DFT results

compound; symmetry; system; theory; remark; maximum zone-center phonon frequency (no LO-TO splitting) [cm^-1]
SnCuNiPd; Pmmm; -; DFT (LDA); without LO-TO splitting; 242
Si2H2Cl4; P2_1/c; at 6 GPa; r2SCAN+rVV10; without LO-TO splitting; 2374